Computed values

With PBE0, we obtain for ZnCl2 (zinc chloride) (No. 166) a calculated energy band gap of 6.42 eV.